Calculated properties

Within DFT (r2SCAN), Sr3Ge3Si [C2/m, no. 12] is found to have a shortest Ge–Si bond length of 2.48 Å, a smallest germanium–germanium separation d_min of 2.62 Å and a shortest Sr–Ge bond length of 3.04 Å.

Within r2SCAN+rVV10, Ru2Br3Cl3 [Pm, no. 6] is found to have an atomic volume of 24.2 A^3/atom.

the Y-Au-Sn compound Y2Au3Sn [Pmm2, no. 25] was studied in DFT (r2SCAN), where its reflectance trough wavelength equals 680 nm and its reflectance at the dip equals 50 %.

the Nb-Ni-Ir compound NbNiIr2 [P4/mmm, no. 123] was studied in DFT (r2SCAN), where its reflectance trough wavelength equals 410 nm and its reflectance at the dip equals 61 %.

Sr2PdAgAl4 [Amm2] was studied in DFT (r2SCAN), where its atomic volume equals 23.1 A^3/atom.

lanthanum copper germanide (La3Cu4Ge4) [Immm, no. 71] was studied in DFT (r2SCAN), where its Ge 4s electron count per atom (filled states) equals 1.4, its normalized first moment of the occupied Ge 4s projected density of states about EF equals -8.33 eV, its Ge 4p electron count per atom (filled states) equals 3.2 and its normalized first moment of the occupied Ge 4p projected density of states about EF equals -2.32 eV.

ruthenium indium phosphide (Ru2InP) [Pmmn, no. 59] was studied in DFT (r2SCAN), where its modulus of the indium nuclear quadrupole coupling e²Qq/h equals 282 MHz, its max. NQR freq. (In) equals 45.9 MHz, its EFG tensor eigenvalue Vzz for P equals -1.89 ×10²¹ V/m² and its ηQ(P) equals 0.75.

Within DFT (r2SCAN), calcium scandium technetium oxide (Ca2ScTcO6) [P21/c, no. 14] is found to have a net magnetic moment μ of 0.20 Bohr magnetons per atom.